- BiSb3Te6 (space group #160), temperature: 600, bands: hse06: Boltzmann transport at a constant relaxation time (r²SCAN's bands fitted to HSE06's, with spin-orbit coupling) undoped Seebeck coefficient at 600 K 113 uV/K
- HgAs2 (space group P63/mmc): Boltzmann transport at a constant relaxation time (r²SCAN's bands fitted to HSE06's, with spin-orbit coupling) undoped Seebeck coefficient at 600 K -56 uV/K, conductivity mass for n-type doping of 10²¹ cm⁻³ at 600 K 0.25 mₑ, Seebeck coefficient at 600 K and an electron concentration of 10²¹ cm⁻³ in the constant relaxation time approximation -60 uV/K, conductivity effective mass m*_c at 600 K for a hole concentration of 10²¹ cm⁻³ 0.38 mₑ, thermopower at 600 K for hole doping of 10²¹ cm⁻³ within the constant scattering time approximation 21.1 uV/K, Fermi surface complexity factor at an electron concentration of 10²¹ cm⁻³ and 600 K 9.2
- half-Heusler ScNiSb (space group #216), temperature: 600, bands: hse06: Boltzmann transport at a constant relaxation time (r²SCAN's bands fitted to HSE06's, with spin-orbit coupling) undoped Seebeck coefficient at 600 K 38 uV/K